DFT results

With r²SCAN, we obtain for In3Al3As4Bi2 [Cm] a volume of 28 Å³ per atom.

Calculations on Pb4Si3 [R3m] (on the lattice of Sn4Si3) with GGA-PBEsol yield a density of states within about 0.4 eV of the Fermi level of 0.275 states/eV per atom.

Calculations on PbHgLa [P6_3mc, no. 186] with GGA-PBEsol yield a density of 10.86 g/cm³, a mean distance to the nearest neighbour of 3.099 Å, a lattice constant a of 5.120 Å, a lattice constant c of 7.368 Å and a mean distance from the La site to its 14 nearest neighbours of 3.517 Å.

Calculations on Al4N3P [Amm2, no. 38] with r²SCAN yield a density of 2.978 g/cm³, a mean distance to the nearest neighbour of 1.962 Å, a lattice constant a of 3.280 Å, a lattice constant b of 6.633 Å and a lattice constant c of 9.271 Å.

Calculations on PdTa [P4/nmm, no. 129] (+1.5% equibiaxial strain in (001)) with r²SCAN yield a strain normal to the (001) plane of -1.625 %.

With DSH, we obtain for C14H8N2Se3 [Pca2_1, no. 29] a calculated smallest direct gap of 2.725 eV.

With HSE, we obtain for BaSrB2F10 [Imm2] a calculated smallest direct gap of 9.143 eV.

With r²SCAN, we obtain for AlNb3 [P4/mmm, no. 123] a density of states within about 0.2 eV of the Fermi level of 0.614 states/eV per atom, a shear modulus (Hill average) of 60.11 GPa, a Young's modulus (Hill average) of 160.8 GPa, an elastic constant C11 of 235.6 GPa, an elastic constant C12 of 143.0 GPa and an elastic constant C13 of 116.7 GPa.

With r²SCAN, we obtain for zinc-blende Si0.5Ge0.5 [F-43m, no. 216] a volume of 21 Å³ per atom.

Calculations on C2HCl5 [Pnma, no. 62] (ε = +2.4% along [001], all other strain components zero) with rVV10 yield a mean electron effective mass of 1.91 electron masses.

With HSE, we obtain for RuK2H6 [P-3m1, no. 164] a calculated band gap of 1.7 eV.

Calculations on Ga5N2PAs2 [R3m, no. 160] (-2.4% equibiaxial strain in (0001)) with r²SCAN yield a density of states within about 0.2 eV of the Fermi level of 0.055 states/eV per atom, an energy relative to the unstrained cell of 13.29 meV/atom and a mean in-plane stress, positive in tension of -5.245 GPa.

Calculations on Nb4TaHfB8 [C2/m, no. 12] (+0.75% equibiaxial strain in (001)) with GGA-PBEsol yield a volume of 11 Å³ per atom.

Calculations on Sn2GeC [I-42d, no. 122] with rSCAN (remark: doubtful: it includes the strain energy of another functional's geometry) yield a formation energy of 0.5 eV per atom.

Calculations on YbSb2O4I [P4/mmm, no. 123] with HSE yield a density of states within about 0.2 eV of the Fermi level of 0.221 states/eV per atom.

Calculations on MoAg [Pmma] with EAM (force field) yield a shear modulus (Hill average) of 35.71 GPa, a Young's modulus (Hill average) of 98.55 GPa, a Poisson's ratio (Hill average) of 0.380, a longitudinal speed of sound in a polycrystal of 4.352 km/s, a transverse speed of sound in a polycrystal of 1.916 km/s and an elastic Debye temperature of 248.5 K.